Calculated properties

HSE06 predicts that the Ag_{Si} defect in 4H-silicon carbide (4H polytype, charge +1, spin 1, on the hexagonal site of Si, about C1 symmetry, nucleus: Si with 4 C at 1.85 to 1.88 Å, 1.85 Å from the atom with the most spin) (remark: the isotropic part lacks core polarization) has a principal ²⁹Si hyperfine value (smallest in size) of 10.3 MHz, a principal ²⁹Si hyperfine value (middle in size) of 10.6 MHz and a principal ²⁹Si hyperfine value (largest in size) of 11.0 MHz.
HSE06 predicts that Au on Si's site next to interstitial Fe in diamond cubic Si (Fd-3m) (charge -1, spin 2, about Cs symmetry, nucleus: Si with 3 Si at 2.34 to 2.39 Å, 1 Au at 2.44 Å and 1 Fe at 2.63 Å, 2.63 Å from the atom with the most spin, mean of 2 alike) (remark: the ground state is unsure; the isotropic part lacks core polarization) has a principal ²⁹Si hyperfine value (smallest in size) of -17.9 MHz, a principal ²⁹Si hyperfine value (middle in size) of -18.7 MHz and a principal ²⁹Si hyperfine value (largest in size) of -31.2 MHz.